Simulation summary

crystal & space group & case & functional & remark & result \\
\hline
Ir1 Si1 & Pnma & free-standing wire, 0.62 nm across and running along [100],, 12 atoms per repeat, as Ir6Si6 & r2SCAN meta-GGA & - & share of the bulk's bonds lost in the ideal cut (bonds of up to 2.89 Å) 33 %; share of undercoordinated atoms in the ideal cut 92 % \\
amorphous ternary oxide containing indium and gallium in a mole ratio of 1 to 5 & - & O atom (bonded to 3 Ga; 2.95 Å from the defect) at interstitial H (charge -1; as H on metal; nearest metals Ga at 1.7 Å, In at 2.0 Å, Ga at 3.1 Å, Ga at 3.2 Å and Ga at 3.2 Å) & HSE06 on r²SCAN geometries & such values missed their lab check; a learned potential made the glass; usually not the lowest form at this charge; includes a lasting rearrangement of the glass & quadrupole coupling C_Q of ¹⁷O 5.08 MHz \\
gas-phase dissociative ionization e⁻ + SiMe3(CH2tBu) → SiMe3⁺ + CH2tBu + 2 e⁻ & - & - & ωB97M-V//ωB97X-D3(BJ) & not checked against measurements & thermochemical threshold energy at 0 K 9.91 eV \\
the gas-phase dissociative ionization e⁻ + HfBr(NMe2) → Hf(NMe2) + Br⁺ + 2 e⁻ & - & - & CCSD(T)//ωB97X-D3(BJ) & not checked against measurements; includes a large, rough spin-orbit shift; the spin-orbit correction may lower a closed shell slightly too much & thermochemical threshold energy at 0 K 16.25 eV \\
wurtzite GaN & P6$_{3}$mc & $\mathrm{Au_{Ga}}$, net spin 1 μB at charge -1 and 0 μB at charge -2 & HISS & from an extrapolated curve; such barriers missed their lab check, and real ones can be far lower & classical capture barrier from the configuration-coordinate curves (hole capture at charge -2) 1.55 eV \\
c-Si & - & $\mathrm{C_{i}}$, charge +1, 1 unpaired electron, no free-carrier scattering, 1e20 defects/cm³ & HSE06 (partly with r²SCAN force constants) + T-matrix and Boltzmann transport & the same calculation in r2SCAN missed its lab check on dopants that give free carriers; leaves out scattering by the defect's spin or reorientation; from a small supercell, whose images affect the defect strongly & lattice thermal conductivity at 300 K (free paths limited by boundaries to 20 nm) 13.7 W/(m K); lattice thermal conductivity at 300 K (free paths limited by boundaries to 100 nm) 26.2 W/(m K); lattice thermal conductivity at 300 K (free paths limited by boundaries to 1000 nm) 40.0 W/(m K) \\
non-crystalline InGaZnO$_{4}$ formed by cooling at 3 kelvin per picosecond & - & Zn atom (with a share of the trapped electrons; neighbours O at 1.95, 1.97 and 2.02 Å; nearest metal Ga at 2.54 Å; 1.49 Å from the defect) at an O vacancy (charge 0; the missing O was bonded to 1 In, 1 Ga and 2 Zn; nearest metals Ga at 1.5 Å, Zn at 1.5 Å, In at 2.2 Å, Zn at 2.5 Å and Zn at 3.6 Å) & r2SCAN meta-GGA & a learned potential made the glass & gain of s electrons in the atom's sphere (relative to the same atom without the defect) 0.05 \\
gas-phase dissociation SnMe(SiH3)⁺ (rearranged) → Sn(SiH3) + CH3⁺ & - & - & ωB97M-V//ωB97X-D3(BJ) & not checked against measurements & dissociation energy at 0 K 4.99 eV \\
As in place of one Mo atom 1.5 Å below the Si-terminated Mo3Si(110) surface & - & As relaxes off the site & RPBE on rescaled rev-vdW-DF2 geometries & the same calculation in rev-vdW-DF2 missed its lab check on pure metals & substitution energy (As taken from gaseous AsH3 minus 3/2 H2, Mo returned to solid Mo) 0.25 eV; segregation energy (from the like site 4.1 Å deep, negative if this site is favored) -1.17 eV \\
clean Co(0001) & - & C atom (bonded to H and 2 C, and to Co of the surface; one of 3 alike) of intact adsorbed benzene, coverage 1.19 per nm² & r²SCAN ΔSCF on r²SCAN+rVV10 geometries & its lab check passed, but had no case like this & core-level C 1s binding energy (from the Fermi level, calibrated to one measured line) 284.24 eV \\
a-InGaZnO (In:Ga:Zn = 1:1:4) & - & In atom (bonded to 6 O at 2.09 to 2.41 Å), defect-free, quenched sample 2 & LAK on r²SCAN geometries & such values missed their lab check, which had only other elements; a learned potential made the glass & quadrupole coupling C_Q of ¹¹⁵In -112 MHz \\
a-InGaZnO (In:Ga:Zn = 4:2:3) & - & In atom (bonded to 5 O; to 6 O without the defect; 2.55 Å from the defect) at an O vacancy holding one H (charge +1; as H on metal; the missing O was bonded to 1 In, 1 Ga and 1 Zn; nearest metals Ga at 1.9 Å, Zn at 2.3 Å, In at 2.6 Å, Zn at 3.0 Å and In at 3.5 Å) & HSE06 on r²SCAN geometries & such values missed their lab check, which had only other elements; a learned potential made the glass; the sign means little, as η is near 1 & quadrupole coupling C_Q of ¹¹⁵In -183 MHz \\